Simulation summary

Q: What does RPBE//rev-vdW-DF2 give for the reaction Ru(C2H5)Cp(CO)2* → Ru(C2H4)Cp(CO)2* + H* on Ru(0001) (remark: this method puts whole depositions too far uphill)?
A: The surface reaction energy ΔE, each adsorbate in its own cell is -1.01 eV.

Q: What does rev-vdW-DF2 give for the elementary step SiH<sub>2</sub>CH<sub>3</sub>* + * → SiHCH<sub>3</sub>* + H* on tetragonal MoSi<sub>2</sub>(112) with Si termination (remark: not checked against measurements)?
A: The surface reaction energy ΔE, each adsorbate in its own cell is -0.33 eV.

Q: What does RPBE//rev-vdW-DF2 give for breakdown of CH<sub>2</sub>C(C)NC already adsorbed on Co/Si-terminated CoSi(100) into CH<sub>2</sub>CC* and CN* (remark: not checked against measurements)?
A: The surface reaction energy ΔE, each adsorbate in its own cell is 0.27 eV.

Task: estimate the rev-vdW-DF2 result for the reaction between RhCl(PF3)2 and SiCl3 adsorbates giving surface-bound Rh(PF3)2 and SiCl4 on the Si-terminated (011) face of MnP-structured RhSi (axes chosen so that b < a < c) (remark: this method puts whole depositions too far uphill).
Answer: surface reaction energy ΔE, each adsorbate in its own cell 0.80 eV

Q: What does optB88-vdW//rev-vdW-DF2 give for Al(CH<sub>3</sub>CH(CH<sub>2</sub>)CH<sub>3</sub>)2I* → Al(CH<sub>3</sub>CH(CH<sub>2</sub>)CH<sub>3</sub>)I* + CH<sub>3</sub>CH(CH<sub>2</sub>)CH<sub>3</sub>* on the Al/Sc-terminated Al<sub>3</sub>Sc(111) surface (remark: this method puts whole depositions too far uphill; an adsorbate has partly split)?
A: The surface reaction energy ΔE, each adsorbate in its own cell is 0.01 eV.

Task: estimate the r2SCAN+rVV10 result for the ligand transfer F* + AlCl(CH3)2 → CH3* + AlFCl(CH3), which hands CH3 to a top Al atom (originally bonded to 3 O and 3 F) on fluorine-passivated α-Al<sub>2</sub>O<sub>3</sub>(0001) with 15.3 fluorine atoms per nm² (surface area of 1.37 nm² per cell) (remark: not checked against measurements; a surface atom is also pulled from its site).
Answer: energy of the adsorbed product state with respect to the separated reactants 0.56 eV

Q: What does rev-vdW-DF2 give for the reaction CH2NH* → CHNH* + H* on Al/Ir-terminated IrAl(110) (remark: not checked against measurements)?
A: The surface reaction energy ΔE, each adsorbate in its own cell is -0.30 eV.

Task: estimate the optB88-vdW//r2SCAN+rVV10 result for the reaction O-H* + Ru(EtCp)2 → O-Ru(EtCp)* + EtCpH (Ru(EtCp)2 = bis(ethylcyclopentadienyl)ruthenium) at a full inhibitor layer of butanethiol (bound by BuSH + OH* → C4H9S* + H2O; 3.1 per nm²) on amorphous Ta<sub>2</sub>O<sub>5</sub> surface with an OH density of 4.7 nm⁻² (A = 1.27 nm² per cell) (remark: not checked against measurements; one patch of a glass that a learned potential made; the separated products may be too high; the slab has a lower form).
Answer: E(separated products) − E(separated reactants) 0.77 eV

Q: What does RPBE//r2SCAN+rVV10 give for the etch step (*Si)2(*SiH)SiF + HF(g) → (*Si)(*SiH)SiF2 + *SiH (HF breaking the Si-Si back bond; doped with As; As in place of a subsurface Si, two bonds from the site) on Si(100)(2×1) with two H atoms per dimer (one on each Si) (simulation cell of 1.18 nm²) (remark: not checked against measurements; a state is metallic, and so sensitive to the k-mesh; for very heavy doping, and the dopant's effect is uncertain by about 0.1 eV)?
A: The product energy relative to the separated reactants is -0.25 eV.

Task: estimate the r2SCAN+rVV10//rev-vdW-DF2 result for the reaction RhO(hfac)* → RhO* + hfac* on Rh(111) (hfac: hexafluoroacetylacetonate) (remark: this method puts whole depositions too far uphill; the slab's lower magnetic state isn't used).
Answer: surface reaction energy ΔE, each adsorbate in its own cell 0.54 eV

Task: estimate the RPBE//rev-vdW-DF2 result for the reaction Ti(C2H5)Br3* → Ti(C2H4)Br3* + H* on Al-terminated Al3Ti(110) (remark: this method puts whole depositions too far uphill).
Answer: surface reaction energy ΔE, each adsorbate in its own cell 0.52 eV

Q: What does HSE06-D3(BJ)//r2SCAN+rVV10 give for the reaction O-InMe2* + O3 → O-InMe(OOOMe)* (oxidant's insertion; following O-H* + InMe3 → O-InMe2* + CH4; the grafted In is bonded to one O and one OH of the surface) on α-cristobalite SiO2(101) with 4.9 single silanols per nm² (1.63 nm² cell) (remark: not checked against measurements)?
A: The reaction energy from separated reactants to product is -2.64 eV and the energy of reaction from isolated reactants to product, at the best site identified is -2.93 eV.

Task: estimate the r2SCAN+rVV10//rev-vdW-DF2 result for the reaction SiCl3OCH(CH2N(CH3)2)(CH3)* → dmap* + SiCl3* on Ni-terminated δ-Ni2Si(100) (axes b < a < c) (dmap: 1-dimethylamino-2-propoxide) (remark: not checked against measurements).
Answer: surface reaction energy ΔE, each adsorbate in its own cell -0.88 eV

Q: What does r2SCAN+rVV10//rev-vdW-DF2 give for the reaction CH3N* → CH2N* + H* on N/Ti-terminated TiN(100) (remark: not checked against measurements)?
A: The surface reaction energy ΔE, each adsorbate in its own cell is 0.75 eV.

Q: What does RPBE//rev-vdW-DF2 give for the elementary step H<sub>2</sub>* + I* → HI* + H* on Mo<sub>3</sub>Si(110) with Si termination (remark: not checked against measurements)?
A: The surface reaction energy ΔE, each adsorbate in its own cell is 1.19 eV.

Task: estimate the RPBE//rev-vdW-DF2 result for the decomposition of HfNI* to HfN* and I* on the Hf/N-terminated (100) surface of HfN (remark: this method puts whole depositions too far uphill; the program warned about an electronic state).
Answer: surface reaction energy ΔE, each adsorbate in its own cell 0.22 eV

Task: estimate the RPBE//r2SCAN+rVV10 result for the reaction SiH3(NiPr2) → SiH3* + NiPr2* (SiH3(NiPr2) = (diisopropylamino)silane) on bare Mo(110) slab (A = 1.12 nm² per cell) (remark: not checked against measurements).
Answer: reaction energy to the adsorbed products, relative to the separated reactants -0.89 eV

Q: What does r2SCAN+rVV10//rev-vdW-DF2 give for the decomposition CH<sub>2</sub>CHC* → CHCHC* + H* over Al-terminated γ-TiAl(110) (remark: not checked against measurements; the slab's lower magnetic state isn't used)?
A: The surface reaction energy ΔE, each adsorbate in its own cell is -0.47 eV.

Q: What does RPBE//r2SCAN+rVV10 give for the reaction Br* + H* → HBr(g) (recombinative desorption) at the two atoms of one dimer (Ge-Br and Ge-H) on Si(001) 2×1 surface without co-adsorbates (A = 2.36 nm² per surface cell) (remark: not checked against measurements)?
A: The overall reaction energy, products separated is 1.47 eV, the surface reaction energy excluding product desorption is 1.44 eV and the desorption energy of the gaseous product is 0.03 eV.

Q: What does RPBE//rev-vdW-DF2 give for the reaction SiClN(C(CH3)(NCH3))(CH3)* → Me-amd* + SiCl* on Sc/Si-terminated ScSi(010) (axes c < a < b) (Me-amd: N,N'-dimethylacetamidinate) (remark: not checked against measurements; the program warned about an electronic state; a bond is so stretched that an adsorbate may be little more than its pieces)?
A: The surface reaction energy ΔE, each adsorbate in its own cell is -1.43 eV.

Task: estimate the rev-vdW-DF2 result for breakdown of CH<sub>3</sub>CH already adsorbed on Ni/Si-terminated NiSi(111) into CH<sub>3</sub>* and CH* (remark: not checked against measurements).
Answer: surface reaction energy ΔE, each adsorbate in its own cell -0.42 eV

Q: What does optB88-vdW//r2SCAN+rVV10 give for the reaction O-[C3H9Si]* + Hf(MeCp)2Me(OMe) → O-Hf(MeCp)2(OMe)* + [C3H9Si]Me (Hf(MeCp)2Me(OMe) = methoxo(methyl)bis(methylcyclopentadienyl)hafnium) at a full inhibitor layer of (dimethylamino)trimethylsilane (bound by SiMe3(NMe2) + H* → SiC3H9* + C2H7N; 2.5 per nm²) on amorphous HfO2 with 6.7 OH per nm² (1.19 nm² cell) (remark: not checked against measurements; one patch of a glass that a learned potential made)?
A: The reaction energy to the adsorbed products, relative to the separated reactants is -0.74 eV and the E(separated products) − E(separated reactants) is -0.56 eV.

Q: What does optB88-vdW//rev-vdW-DF2 give for Co(CH<sub>2</sub>CHCH<sub>2</sub>)(CO)* → Co(CO)* + CH<sub>2</sub>CHCH<sub>2</sub>* on Si-terminated CoSi<sub>2</sub>(111) (remark: this method puts whole depositions too far uphill)?
A: The surface reaction energy ΔE, each adsorbate in its own cell is -0.28 eV.

Task: estimate the optB88-vdW//rev-vdW-DF2 result for the TaN(10-11) surface reaction Ta(NH<sub>2</sub>)F<sub>2</sub>* → Ta(NH<sub>2</sub>)F* + F* (ε phase, N-terminated slab) (remark: this method puts whole depositions too far uphill).
Answer: surface reaction energy ΔE, each adsorbate in its own cell -0.34 eV

Task: estimate the rev-vdW-DF2//r2SCAN+rVV10 result for the reaction Si-H* + Hf(NMe2)4 → Si-NMe2* + HfH(NMe2)3 (Hf(NMe2)4 = tetrakis(dimethylamido)hafnium) on SiC (4H polytype, (0001) surface, one H bound to each top Si) (A = 0.98 nm² per cell) (remark: not checked against measurements; on the hexagonally stacked one of this polytype's two terraces).
Answer: E(separated products) − E(separated reactants) 0.83 eV

Task: estimate the r2SCAN+rVV10//rev-vdW-DF2 result for the dissociation of Al(CH<sub>3</sub>CH(CH<sub>2</sub>)CH<sub>3</sub>)F<sub>2</sub>* into AlF<sub>2</sub>* and CH<sub>3</sub>CH(CH<sub>2</sub>)CH<sub>3</sub>* on Al-terminated Al<sub>3</sub>Ta(110) (remark: this method puts whole depositions too far uphill).
Answer: surface reaction energy ΔE, each adsorbate in its own cell 1.00 eV

Q: What does HSE06-D3(BJ)//r2SCAN+rVV10 give for the reaction O-H* + O-Hf(C5H5)(NMe2)2* → (O)2Hf(C5H5)(NMe2)* + HNMe2 (later ligand exchange; following O-H* + HfCp(NMe2)3 → O-Hf(C5H5)(NMe2)2* + HNMe2; the grafted Hf is bonded to one O and one OH of the surface) on hydroxyl-covered (0001) face of hexagonal La<sub>2</sub>O<sub>3</sub> with an areal density of 10.0 OH nm⁻² (A = 1.20 nm² per surface cell) (remark: not checked against measurements)?
A: The overall reaction energy, products separated is 0.50 eV, the ΔE<sub>rxn</sub> (separated products, best site found) is 0.44 eV, the surface reaction energy excluding product desorption is -0.11 eV and the desorption energy of the gaseous product is 0.61 eV.

Task: estimate the optB88-vdW//rev-vdW-DF2 result for the reaction Cu(Cp)* + H* → Cu* + CpH* on Cu(111) (remark: this method puts whole depositions too far uphill).
Answer: surface reaction energy ΔE, each adsorbate in its own cell 0.54 eV

Task: estimate the r2SCAN+rVV10//rev-vdW-DF2 result for the decomposition of adsorbed Mo(HF)(NH)F<sub>2</sub> to adsorbed Mo(NH)F<sub>2</sub> and HF over the Mo/N-terminated (001) surface of β-Mo<sub>2</sub>N (remark: this method puts whole depositions too far uphill).
Answer: surface reaction energy ΔE, each adsorbate in its own cell -0.35 eV

Task: estimate the r2SCAN+rVV10 result for the etch step (*N)3Si(NH2) + H2O(g) → (*N)2Si(NH2)(OH) + *NH (H2O breaking the Si-N back bond) on amorphous Si<sub>3</sub>N<sub>4</sub> with NH<sub>2</sub> and NH surface densities of 4.3 and 4.3 nm⁻² (at the Si atom initially coordinated to four N atoms at 1.73, 1.73, 1.79 and 1.79 Å, breaking the 1.79 Å bond, 1.16 nm² supercell) (remark: not checked against measurements; its edge-sharing tetrahedra may be unusually reactive; one patch of a glass that a learned potential made; one site of one small amorphous model; the surface is metastable, as it has a lower form).
Answer: product energy relative to the separated reactants -1.55 eV

Q: What does rev-vdW-DF2 give for the reaction AlH2(N(CH3)3)* → AlH2* + N(CH3)3* on Al/Rh-terminated RhAl(110) (remark: this method puts whole depositions too far uphill)?
A: The surface reaction energy ΔE, each adsorbate in its own cell is 0.22 eV.

Task: estimate the HSE06-D3(BJ)//r2SCAN+rVV10 result for the reaction O-H* + MoO2Cl2 → O-MoO2Cl* + HCl at a full inhibitor layer of 3-hexyne (bound by hexyne + H* → C6H11*; 2.7 per nm²) on amorphous MoO<sub>3</sub> surface bearing 4.1 OH groups per square nanometer, a model of the native oxide on Mo metal (A = 1.46 nm² per cell) (remark: not checked against measurements; one patch of a glass that a learned potential made; the separated products may be too high).
Answer: E(separated products) − E(separated reactants) 0.68 eV